DFT results

Ge2HfSiN4O2 (space group P1, triclinic) / HSE06 (remark: doubtful: it includes the strain energy of another functional's geometry) / energy of mixing from GeSiN2O and GeHfN2O in the Cm structure 25.59 meV/atom